With r2SCAN meta-GGA, we obtain for InMoO (space group P-3) a ΔHf of -1.00 eV atom⁻¹.

With r2SCAN meta-GGA, we obtain for BaCrMoTe4 (space group #1) (remark: the magnetic order is undecided) a net magnetization of 0.41 μB per atom.